| Crystal | Space group | Method | Surface formation energy [J/m^2] |
|---|---|---|---|
| Hf5O2 (112) | No. 15 | r2SCAN+rVV10 | 2.18 |
| Tm5In3 (0001) | No. 193 | r2SCAN | 1.08 |